DFT (r2SCAN) predicts that In on Ga's site next to interstitial F in wurtzite GaN (space group P63mc) (charge -1, Cs symmetry, local vibrational mode: the 2nd highest of 7 found about its light atoms, mostly of atoms other than the defect's F) (remark: further local modes may be missing) has a mode kinetic energy fraction on N at 2.33 Å from the defect's F of 0.57, a mode kinetic energy fraction on N at 2.32 Å from the defect's F of 0.26 and a fractional contribution of the defect's fluorine atom to the kinetic energy of the mode of 0.07.